Calculated properties

formula  symmetry  method  result
Br$_{6}$Cs$_{2}$Si  Fm$\bar{3}$m, no. 225  r2SCAN+rVV10  V$_{zz}$(Cs) 0.00 ×10²¹ V/m²; V$_{zz}$(Si) 0.00 ×10²¹ V/m²; V$_{zz}$(Br) 41.9 ×10²¹ V/m²; η$_{Q}$(Br) 0.00; modulus of the bromine nuclear quadrupole coupling e²Qq/h 312 MHz; highest Br NQR frequency 156 MHz
FFeO$_{4}$S  P$\bar{1}$, no. 2  r2SCAN+U  V$_{zz}$(S) -0.77 ×10²¹ V/m²; η$_{Q}$(S) 0.88; modulus of the sulfur nuclear quadrupole coupling e²Qq/h 1.28 MHz; highest S NQR frequency 0.720 MHz; V$_{zz}$(F) 11.0 ×10²¹ V/m²; η$_{Q}$(F) 0.26